Calculated properties

formula; symmetry; system; theory; remark; result
La3Al3Ga2SnO14; P321; -; r²SCANh; doubtful: it includes the strain energy of another functional's geometry; La3Ga5SnO14–La3Al5SnO14 mixing energy (P321 endmembers as reference) 7.613 meV atom⁻¹
Li2PbO3; C2/c; (010) surface, 4.6 Å film; hybrid DFT (HSE06); -; calculated band gap 2.52 eV
CsGaSe2; C2; P substituting for Se (6-fold site), 1 in 16; DFT-PBEsol; -; "M_tot per cell 1 Bohr magnetons; largest on-site spin moment 0.403 Bohr magnetons"
CoPt2Ni(100) slab; I4/mmm; 5.7 Å thick; DFT (r2SCAN); -; work function Φ 5.11 eV
TiN; -; Gd_Ti, substitution level 1/16; SevenNet-0 (machine-learned potential); -; energy of substitution 1.87 eV
Ba2Au3CuAs4; C222; Sb substituting for As (site 3 of 3), 1 in 12; DFT (r2SCAN); -; N(E) within ~0.4 eV of EF 0.353 states/eV per atom
Y5Pd4Ga; P4/mmm; neutral V_Ga, 40 atoms per supercell, pure elements as reference; SG4; doubtful: it includes the strain energy of another functional's geometry; formation enthalpy 1.77 eV
Y3PTe2; -; (10-10) film, about 11 Å thick (on the ordered crystal's own axes), with S for the outermost Te; HISS; -; N(E) within ~0.2 eV of EF 0.445 states/eV per atom
NbRh; P4/mmm; -; r²SCAN+SOC; -; N(E) within ~0.4 eV of EF 0.846 states/eV per atom
Fe2GeSi(110) slab; P4/mmm; 7.9 Å thick; DFT (r2SCAN); -; N(E) within ~0.2 eV of EF 0.561 states/eV per atom
La9InAl2; P4/mmm; Y_La (site 3 of 4), substitution level 1/18; SCAN+rVV10; -; energy of substitution 0.08 eV
MgZrZn2; Fm-3m; -; DFT (r2SCAN); -; volume 17.5 Å³/atom